{"formula": "C15 ZrMo2", "case": "neutral Mo on the Zr site (Mo_{Zr}), 24-atom cell", "xc": "AM05", "density of states within about 0.4 eV of the Fermi level [states/eV per atom]": 0.713}
{"formula": "L12 NiPt3", "sg": "Pm-3m, no. 221", "xc": "PBEsol", "density of states within about 0.4 eV of the Fermi level [states/eV per atom]": 1.427, "spin polarisation near the Fermi level [%]": -30.66, "largest spin moment on one atom [μB]": 0.739}
{"formula": "Hf2ZrTiN4", "sg": "I4/mmm, no. 139", "case": "C substitutional on N (C_{N}) (next to 2 Hf, 2 Ti and 2 Zr), 1 in 16", "xc": "PBEsol", "density of states within about 0.4 eV of the Fermi level [states/eV per atom]": 0.346}
{"formula": "Sn2Ge3Si3", "sg": "R3m, no. 160", "case": "Ga substitutional on Ge (Ga_{Ge}) (next to 1 Si and 3 Sn), 16.7% Ga", "xc": "LDA", "density of states within about 0.4 eV of the Fermi level [states/eV per atom]": 0.123}
{"formula": "GaAl5", "sg": "C2/m, no. 12", "case": "neutral Al vacancy defect (Vac_{Al}) (site 3 of 3), 36-atom cell", "xc": "PBE", "density of states within about 0.4 eV of the Fermi level [states/eV per atom]": 0.397}
{"formula": "LiAg2", "sg": "P-3m1, no. 164", "case": "Ni substitutional on Ag (Ni_{Ag}), 1 in 18", "xc": "vdW-DF-cx", "remark": "doubtful", "density of states within about 0.4 eV of the Fermi level [states/eV per atom]": 0.347}
{"formula": "HfZr5N6", "sg": "P-6m2", "case": "neutral N vacancy (site 2 of 3), 36-atom cell", "xc": "PBE", "density of states within about 0.4 eV of the Fermi level [states/eV per atom]": 0.301}
{"formula": "TaNbVN3", "sg": "P3m1, no. 156", "case": "S substitutional on N (S_{N}) (next to 3 Ta and 3 V), 1 in 12", "xc": "PBE", "density of states within about 0.4 eV of the Fermi level [states/eV per atom]": 0.179}
{"formula": "IrAgSi2", "sg": "Pmn21", "case": "Co substituting for Ir, 25% Co", "xc": "r2SCAN+SOC", "density of states within about 0.4 eV of the Fermi level [states/eV per atom]": 0.351}
{"formula": "NiCuAl2", "sg": "P4/mmm, no. 123", "xc": "PBEsol", "density of states within about 0.4 eV of the Fermi level [states/eV per atom]": 0.241}
{"formula": "rock-salt HfN", "sg": "Fm-3m", "case": "Bi substituting for Hf, 1 in 16", "xc": "PBE", "density of states within about 0.4 eV of the Fermi level [states/eV per atom]": 0.302}
{"formula": "TaSi4C5", "sg": "P3m1, no. 156", "case": "As substitutional on C (As_{C}) (site 3 of 5), 1 in 20", "xc": "TPSS", "density of states within about 0.4 eV of the Fermi level [states/eV per atom]": 0.168}
{"formula": "Mg6AgIn", "sg": "P4/mmm, no. 123", "xc": "r2SCAN", "density of states within about 0.4 eV of the Fermi level [states/eV per atom]": 0.362}
{"formula": "LuYIr6B3C", "sg": "P-6m2, no. 187", "xc": "SCAN", "density of states within about 0.4 eV of the Fermi level [states/eV per atom]": 0.311}
{"formula": "beta-Pd2As", "xc": "PBEsol", "density of states within about 0.4 eV of the Fermi level [states/eV per atom]": 0.516}
{"formula": "Lu2IrAgBi2", "sg": "R3m, no. 160", "xc": "SCAN", "density of states within about 0.4 eV of the Fermi level [states/eV per atom]": 0.131}